Computed values

- Y₈N₇ [#225], compare: mixture: RPBE against the same mixture energy in RPBE above the mixture of its competing phases 10 meV per atom